With LDA, we obtain for BaAcO2I in I4mm a calculated band gap of 3.02 eV.